Within r²SCAN ΔSCF on r²SCAN+rVV10 geometries, a surface Ru atom (bonded to O and 9 Ru, and to Ga of the adsorbate; 1.1 Å below the adsorbate-free surface's top heavy atom; one of 3 alike) beside reacted GaMe3 (split into CH3Ga (on Ru) and 2 × CH3 (on Ru)) on Ru(0001) slab with an ordered (2×2) overlayer of O adatoms in threefold hcp positions (¼ monolayer) (coverage 0.99 per nm²) (remark: its lab check passed, but had no case like this; other products may be lower) is found to have a BE(Ru 3d5/2) relative to the Fermi edge with single-line experimental calibration of 279.88 eV, a Ru 3d5/2 core-level shift with respect to the substrate line of -0.11 eV, an initial-state component of the Ru 3d5/2 binding energy shift with respect to the substrate line of -0.06 eV and a Ru 3d5/2 XPS shift due to final-state effects, measured from the substrate's own peak of -0.05 eV.